NbWS4 in P-6m2, Sb substituting for Nb, 1 in 4
functional: LDA
remark: doubtful: it includes the strain energy of another functional's geometry
substitution energy: 4.88 eV

Ge7Si5 in P3m1, In dopant on a Si site (In(Si)) (site 1 of 5), 1 out of 15
functional: PET-OMAD-S (machine-learned potential)
substitution energy: 0.80 eV

CuNiS2 in P3m1, Pt dopant on a Ni site (Pt(Ni)) (site 3 of 3), 1 out of 9
functional: PET-OMat-S (machine-learned potential)
substitution energy: 0.40 eV

SnSi2 in P3m1, Co dopant on a Si site (Co(Si)) (site 6 of 8), 1 out of 32
functional: PET-OMat-S (machine-learned potential)
substitution energy: 1.35 eV

MgNi2Ga in Fm-3m, In dopant on a Mg site (In(Mg)), 1 out of 8
functional: LDA
remark: doubtful: it includes the strain energy of another functional's geometry
substitution energy: 0.23 eV

Al8As7Sb in C2, Ga dopant on an Al site (Ga(Al)) (site 2 of 4), 1 out of 16
functional: PBEsol+D3(BJ)
remark: doubtful: it includes the strain energy of another functional's geometry
substitution energy: 0.14 eV

ZrTiSi2 in Pmn2_1, Ga dopant on a Si site (Ga(Si)) (next to 2 Si, 3 Ti and 4 Zr), 1 out of 16
functional: r2SCAN
substitution energy: 0.46 eV

Th2N2BrCl in P2_1/m, Se dopant on a Br site (Se(Br)), 1 out of 4
functional: PBEsol
substitution energy: 2.09 eV

beta-silicon nitride in P6_3/m, Sb dopant on a Si site (Sb(Si)), 1 out of 18
functional: PBEsol
substitution energy: 6.81 eV

α-MoB2 in P6/mmm, C substituting for B, 1 in 16
functional: LDA
remark: doubtful: it includes the strain energy of another functional's geometry
substitution energy: 2.06 eV

GeC in P3m1, B substituting for C (site 4 of 5), 1 in 20
functional: PBEsol
remark: doubtful
substitution energy: 0.70 eV

TaSiAs in P4/nmm, Ga substituting for Si, 1 in 8
functional: AM05
remark: doubtful: it includes the strain energy of another functional's geometry
substitution energy: 0.53 eV

BaAgBi in P63/mmc, Sr substituting for Ba, 1 in 8
functional: PBEsol
substitution energy: 0.20 eV

MgCd5Te6 in P3m1, Cu dopant on a Cd site (Cu(Cd)) (site 4 of 5), 1 out of 15
functional: r2SCAN+D4
remark: doubtful: it includes the strain energy of another functional's geometry
substitution energy: 1.55 eV

In2Ga2SSe3 in P3m1, Si dopant on a Ga site (Si(Ga)) (next to 1 In and 3 Se), ε_biaxial = +1%, strain plane (0001) in the ordered-cell basis, doping level 1/8
functional: PBE
remark: doubtful: it includes the strain energy of another functional's geometry
substitution energy: 1.60 eV

SnGeSb2Te5 in Cm, Br dopant on a Te site (Br(Te)) (site 2 of 5), 1 out of 20
functional: r2SCAN+rVV10
remark: doubtful: it includes the strain energy of another functional's geometry
substitution energy: -0.92 eV